Simulation summary

Task: estimate the LDA result for In10SbP3As6 in #1 (sheared by +3% between the [001] and [100] axes).
Answer: E_strained − E_unstrained 2.497 meV/atom and shear stress component 1.034 GPa